When a (010)-oriented surface of HfCo₆Ga₅ (space group Cmmm, #65) (12.2 Å film) is calculated with r2SCAN, the ⟨dNN⟩ is 2.473 Å, the film thickness (nucleus to nucleus) is 10.48 Å and the min. internuclear distance is 2.407 Å. When Ag4Cu (space group Cmcm) is calculated with HSEsol, the theoretical bandgap energy is 0.00 eV.